DFT results

[optB88-vdW//r²SCAN+rVV10] bare W(110) slab, tetrakis(dimethylamido)hafnium adsorbed on a full inhibitor layer of p-toluidine (bound by toluidine → C7H8N* + ½ H2; 2.0 per nm²), 1.48 nm² surface unit cell (remark: not checked against measurements): molecular E_ads, negative for exothermic adsorption = -1.12 eV
[HISS] an O vacancy with added 2 H near the interface of amorphous Al2O3 on amorphous InGaZnO4, 2.4 Å into the amorphous InGaZnO4 from interface 1 (remark: one site in one model; a nearby site is lower; a lower state of another sort isn't counted; a lower structure may be missing; the passivant doesn't stay bonded at the defect; includes a wider rearrangement of the stack; not checked against measurements): Eb relative to 2 free H atoms (positive if bound), EF at the VBM of a-InGaZnO4 = 12.00 eV, binding energy of 2 H relative to free atoms (positive = bound), with the Fermi level at midgap of amorphous InGaZnO4 = 8.45 eV
[DFT (PBEsol)] wurtzite-type AlN with ytterbium substituted on 16.7% of the cation sites, σ = 0, monodomain, single SQS configuration, Al40Yb8N48 (remark: not checked against measurements): piezoelectric tensor component e33 = 1.94 C m⁻², piezoelectric tensor component e31 = -0.74 C m⁻², piezoelectric tensor component e15 = -0.35 C m⁻², effective piezoelectric stress coefficient e31,f of a clamped film = -1.62 C m⁻²
[ωB97M-V/SMD//B3LYP-D4] cleavage of the Si–N bond by HF in water for the Si(NH2)3-NHSi(CH3)3 cluster model of SiCN, explicit solvation by 3 further H2O, 1 mol dm⁻³ etchant, by an associative mechanism (remark: this method missed its lab check; probably overstates the barrier, as another protonated group would leave first; ωB97M-V's Si-N barriers are far below those from measured etch rates): Δ‡G at 25 °C (greatest increase from the reactants or any preceding local minimum) = 54.7 kJ mol⁻¹, log₁₀(k_TST/s⁻¹) per bond (25 °C, [etchant] = 1 M) = 3.2
[scalar-relativistic r²SCAN] an isolated pair of neutral Mn and Rb atoms, lowest electronic state found, spin-unrestricted: net number of unpaired electrons at 3.25 Å = 6, net number of unpaired electrons at 3.5 Å = 6
[DD-RSH-CAM] tetragonal perovskite TiBaO3, Co incorporated on the Ti sublattice (remark: the perfect host is probably unstable at 0 K): shortest Co–O bond length, q = +3 = 1.75 Å, off-center distance of the Co dopant, charge state +3 = 0.57 Å, shortest Co–O bond length, q = +2 = 1.86 Å, off-center distance of the Co dopant, charge state +2 = 0.22 Å, shortest Co–O bond length, q = +1 = 1.89 Å, off-center distance of the Co dopant, charge state +1 = 0.23 Å
[DLPNO-CCSD(T)/CBS//B3LYP-D4 plus ωB97M-V/SMD solvation] reaction of the F⁻ anion with GeH2(SiH3)–OH (model compound for SiGe) that cleaves the Ge–O linkage in water, explicit solvation by 3 further H2O, 1 mol dm⁻³ etchant, by an associative mechanism (remark: this method missed its lab check; rough, as its top isn't a saddle): Δ‡G at 25 °C (greatest increase from the reactants or any preceding local minimum) = 90.5 kJ mol⁻¹, log₁₀(k_TST/s⁻¹) per bond (25 °C, [etchant] = 1 M) = -3.1
[r²SCAN+rVV10] amorphous GeS2, reaction S-S + HF → S-F + H-S of one molecule with one S-S bond, at one 2.06 Å bond picked for a low transition state, with the attacked S bonded to 2 S, and the leaving S to 1 S and 1 Ge at an angle of 96° to the bond (remark: a learned potential made the glass): zero-point correction ΔE_ZPE for the intact molecule adjacent to the bond before reaction (vs. isolated molecule and pristine glass) = 0.04 eV, ZPE correction to the reaction energy (from the gas-phase molecule and pristine glass) = 0.02 eV
[a mean-field microkinetic model on RPBE//rev-vdW-DF2 (worse than guessing on published processes)] Ir(Me-amd)(CO)2-based thermal ALD of iridium on iridium (111) with N2H4 as the second reactant, doses: 10 Pa for 2 s then 100 Pa for 10 s, with 5 s purges, Me-amd: N,N'-dimethylacetamidinate (remark: this model missed its lab check; the model has no sink for the precursor's carbon, so any that stays limits growth; no growth of Ir, with solid C favoured; that may be false, as this functional puts deposition too far uphill; not yet steady): net per-cycle Ir growth at 100 °C = 0.0081 atoms/nm²
[transition-state theory on optB88-vdW//r²SCAN+rVV10] amorphous SiO2 with 4.1 OH per nm², methoxo(methyl)bis(methylcyclopentadienyl)hafnium adsorbed on a full inhibitor layer of (dimethylamino)trimethylsilane (bound by SiMe3(NMe2) + H* → SiC3H9* + C2H7N; 2.8 per nm²), 1.45 nm² cell (remark: not checked against measurements; one patch of a glass that a learned potential made; the slab has a lower form; with estimated vibrations): log10[k_des,mol (s⁻¹)] at 150 °C = 8.5, log10[k_des,mol (s⁻¹)] at 250 °C = 10.5, log10[k_des,mol (s⁻¹)] at 350 °C = 11.8
[ωB97M-V//ωB97X-D3(BJ)] gaseous GeHMeCl, name: chlorohydrido(methyl)germanium: Ge 4p contribution to the hole orbital after ionisation without geometry relaxation = 54 %, Ge 4s contribution to the hole orbital after ionisation without geometry relaxation = 14 %, Cl 3p contribution to the hole orbital after ionisation without geometry relaxation = 13 %, H 1s contribution to the hole orbital after ionisation without geometry relaxation = 8 %, C 2p contribution to the hole orbital after ionisation without geometry relaxation = 7 %, RMS radius of the vertically ionized orbital = 1.8 Å
[DD-RSH-CAM] BN [#216], Zn interstitial (remark: a lower state may be missing; the guest may have taken a host atom's site; a further charge may be stable; this method missed its lab check): minimum stable charge state = -2 e
[r²SCAN+rVV10] H-terminated Si(100)-(2×1) with one H per dimer atom, reaction Si-H* + Si2Cl6 → Si-Si(SiCl3)Cl2* + HCl (ligand exchange on a hydrogen-ended surface; SiCl3 = trichlorosilyl), surface cell area 1.18 nm² (remark: not checked against measurements): E_ads before reaction (negative = bound) = -0.46 eV, reaction energy after desorption of the gaseous product, relative to the separated reactants = 0.39 eV, reaction energy ΔE, separated reactants → separated products, at the most favorable site found = 0.30 eV, energy of reaction from isolated reactants to adsorbed products, before any product desorbs = 0.38 eV, energy needed to release the adsorbed product into the gas phase = 0.00 eV
[r²SCAN+rVV10] Cl-terminated Si0.5Ge0.5(100)-(2×1) (one Cl per dimer atom) after adsorption of 1.6 O atoms/nm², removal of one surface atom as GeO(g), surface unit cell of 1.23 nm² (remark: not checked against measurements; a rebuilt layer, which a real surface needn't reach; an upper bound; one random arrangement of the alloy): E_rem, lowest value among the sites found, any ligands sourced from the surface = 4.46 eV
[DLPNO-CCSD(T)/CBS//B3LYP-D4 plus ωB97M-V/SMD solvation] HF2⁻ attack on SiH3-H in water leading to Si–H cleavage, explicit solvation by 3 further H2O, 1 mol dm⁻³ etchant, by an associative mechanism (remark: this method missed its lab check): Δ‡G at 25 °C (greatest increase from the reactants or any preceding local minimum) = 76.8 kJ mol⁻¹, log₁₀(k_TST/s⁻¹) per bond (25 °C, [etchant] = 1 M) = -0.7
[LAK on r²SCAN geometries] amorphous InGaO_x (In/Ga = 1/2), Ga atom (neighbours O at 1.86, 1.88 and 1.89 Å; nearest metal Ga at 3.05 Å; 1.75 Å from the defect) with the most spin in its sphere at an O vacancy (charge +1; the missing O was bonded to 1 In and 2 Ga; nearest metals Ga at 1.8 Å, Ga at 1.9 Å, In at 2.0 Å, Ga at 3.0 Å and Ga at 3.3 Å) (remark: not checked against measurements; a learned potential made the glass; the isotropic part lacks core polarization; this form is never the stable one in HSE06): ⁶⁹Ga isotropic hyperfine coupling constant = 1992 MHz, principal value of A(⁶⁹Ga) with the smallest magnitude = 1931 MHz, ⁶⁹Ga hyperfine coupling Ayy (intermediate-magnitude principal value) = 1932 MHz, principal ⁶⁹Ga HFCC (largest in magnitude) = 2113 MHz
[scalar-relativistic r²SCAN] isolated system of one neutral sulfur atom and one neutral zirconium atom, lowest state found, positive when the dipole vector (− to +) points toward Zr: dipole moment with the atoms 0.5 Å apart = 3.22 D, dipole moment with the atoms 0.6 Å apart = 3.78 D, dipole moment with the atoms 0.7 Å apart = 3.09 D, dipole moment with the atoms 0.8 Å apart = 2.14 D, dipole moment with the atoms 0.9 Å apart = 1.61 D, dipole moment with the atoms 1 Å apart = 1.00 D
[HSE06 hybrid DFT] O-vacancy defect in an a-Ga-Zn-O film composition of Ga:Zn = 1:5 (atomic), first shell of O site = 4 Zn, mean, n = 10 sites (remark: a learned potential made the glass; not checked against measurements): Em,min for one vacancy hop, q = +2 = 0.82 eV
[PBE0-D3(BJ)//ωB97X-D3(BJ)] gas-phase dissociative electron attachment e⁻ + MoMeCl5 → MoMeCl4⁻ + Cl (remark: not checked against measurements): thermochemical threshold at 0 K = -2.34 eV
[r²SCAN+rVV10] a-HfO2 with an OH site density of 6.7 sites/nm², hexanethiol adsorbed, 1.19 nm² surface unit cell (remark: not checked against measurements; one patch of a glass that a learned potential made): molecular E_ads, negative for exothermic adsorption = -1.24 eV
[ωB97M-V//ωB97X-D3(BJ)] breakup of the free negative ion NbOF⁻ into NbO⁻ and F fragments (remark: not checked against measurements; a ground state's spin is unsure): 0 K dissociation energy = 6.10 eV
[HSE06 on r²SCAN+rVV10 geometries] La- and W-codoped o-HfO2 (Pca2₁), La at 12.5% and W at 6.25% of the cation sublattice, fully relaxed, one Hf26La4W2O64 SQS, lowest unconstrained polarization switching pathway found for 32 f.u. (remark: the saddle is unconfirmed): computed energy gap (at the transition state) = 4.24 eV
[HSE06 on r²SCAN geometries] a-InGaZnO (In:Ga:Zn = 4:2:3), free of defects (remark: such values missed their lab check; a learned potential made the glass): mean size of the quadrupole coupling C_Q of ⁶⁷Zn (highest of 6 quenched samples) = 24.5 MHz, scatter (1σ) of the mean size of the quadrupole coupling C_Q of ⁶⁷Zn (over 6 quenched samples) = 1.8 MHz, mean size of the quadrupole coupling C_Q of ⁷¹Ga (mean over 6 quenched samples) = 16.1 MHz, mean size of the quadrupole coupling C_Q of ⁷¹Ga (lowest of 6 quenched samples) = 14.4 MHz, mean size of the quadrupole coupling C_Q of ⁷¹Ga (highest of 6 quenched samples) = 18.3 MHz, scatter (1σ) of the mean size of the quadrupole coupling C_Q of ⁷¹Ga (over 6 quenched samples) = 1.3 MHz
[r²SCAN+rVV10] layered hexagonal GaN doped with 33.3 cat% Sc, held flat, -2% biaxial strain relative to the wurtzite phase's (0001) plane, one Ga32Sc16N48 SQS cell (remark: not checked against measurements): lattice parameter a = 3.233 Å, unit-cell dimension along the c axis = 5.045 Å